Simulation summary

Calculations on the Ga_Fe defect in a sheet of FeI2 (iron iodide) (in-plane strain εxx = εyy = +0.5%, 8.33% Ga) with PW91 (remark: not the ground state) yield a density of states N(E) averaged over approximately EF ± 0.4 eV of 0.900 states/eV per atom, a spin polarization ratio near the Fermi energy of -92.03 %, a total magnetic moment per cell of 43.1 μB and a largest local spin magnetic moment μ_spin of 3.275 μB.

Calculations on TiBeCTe in #160 with PBEsol yield a density of states N(E) averaged over approximately EF ± 0.4 eV of 0.595 states/eV per atom.

With PBE, we obtain for the Pb_Tl defect in Pt5TlSi (platinum thallium silicide) in #123 (+2.25% biaxial strain in the (001) plane (indexed on the ordered cell), 1 in 4) (remark: doubtful) a density of states N(E) averaged over approximately EF ± 0.4 eV of 0.398 states/eV per atom.

With rSCAN, we obtain for a sheet of ZnSiS3 a density of states N(E) averaged over approximately EF ± 0.4 eV of 0.228 states/eV per atom.

With AM05, we obtain for the Ta_W defect in MoW2N3 (molybdenum tungsten nitride) in #155 (25% Ta doping) a density of states N(E) averaged over approximately EF ± 0.4 eV of 0.501 states/eV per atom.

With PBEsol, we obtain for delta-Ni2Si a density of states N(E) averaged over approximately EF ± 0.4 eV of 0.426 states/eV per atom.

Calculations on a neutral Fe vacancy in FeTaS4 in P-6m2 (24-atom cell) with PBE+D3(BJ) yield a density of states N(E) averaged over approximately EF ± 0.4 eV of 0.477 states/eV per atom, a total magnetic moment per cell of 0.001 μB and a largest local spin magnetic moment μ_spin of 0.000 μB.

Calculations on the Ag-In compound Ag5In3 in #164 with r2SCAN yield a density of states N(E) averaged over approximately EF ± 0.4 eV of 0.305 states/eV per atom.